Computed values

formula, space group, case, method, result
ordered Mg0.8Zn0.2O, R-3m, ε_biax = +0.8% in the (0001) plane, r2SCANh, calculated minimum vertical band gap 5.094 eV
ScZrGa4, F-43m, -, DFT (r2SCAN), DOS within ~0.2 eV of EF 0.398 states/eV per atom; direction-averaged ωp 2.492 eV; ρ0λ averaged over transport directions 27.02 10⁻¹⁶ Ω m²